Calculated properties

transition-state theory on rev-vdW-DF2//r²SCAN+rVV10 (no better than guessing on published processes) predicts that the initial uptake of tricarbonyl(trimethylenemethane)ruthenium after the inhibitor acetic acid (100 Pa; a full layer wherever it stays) on clean W(110) vs. amorphous SiO2 with 4.1 OH/nm² (gas-phase precursor at a pressure of 10 Pa) (remark: this method missed its lab check on sticking probabilities; first steps on ideal surfaces, not a film's selectivity; one patch of a glass that a learned potential made; the limits are for a further step that takes 1 s or no time; the reference surface relaxed to a lower form; the slab has a lower form; this approach missed its lab check on selectivity; uptake on SiO2 may be too high; uptake on W(110) is rough) has a lower estimate of log10 of the relative uptake rate, W(110) vs. SiO2, at T = 150 °C of -2.7 and an orders of magnitude by which uptake on W(110) is faster than on SiO2 at 150 °C, upper limit of -1.4.